compound; symmetry; case; theory; remark; result
tetragonal MnFr2I2Cl4; I4/mmm; +1% (001) biaxial strain, out-of-plane dimension fixed; HSEsol; -; net magnetic moment 0.33 μB per atom
tetragonal PbSnBe2Sb4; I-4; -; PBEsol; -; bulk modulus 49 GPa
monoclinic Cu2AuPtPd; Cm; -; r2SCAN; -; "density of states within about 0.4 eV of the Fermi level 0.505 states/eV per atom; highest zone-centre vibration of the computed cell 204.3 cm⁻¹; energy of mixing from Pd2AuCu2 and Pt2AuCu2 in the C2/m structure -2.447 meV/atom"
triclinic KCs3H4O4; P1; -; r2SCAN; -; "highest zone-centre vibration of the computed cell 3650 cm⁻¹; energy of mixing from KHO and CsHO in the Cmc21 structure 16.18 meV/atom"
KAg2CuO2; I4/mmm; -; LDA; doubtful: it includes the strain energy of another functional's geometry; formation energy -0.47 eV per atom
CsK2OCl; P4/mbm; -; r2SCAN; -; lowest optical phonon at the zone centre (negative if imaginary) 17.58 cm⁻¹
orthorhombic Ga2Co3B2; Cmmm; -; PET-OMat-S (machine-learned potential); without LO-TO splitting; highest zone-center phonon frequency 856 cm⁻¹
ZrTiTe4; P2/m; -2% uniaxial strain along [001]; HSE03+SOC; -; calculated band gap 0.00 eV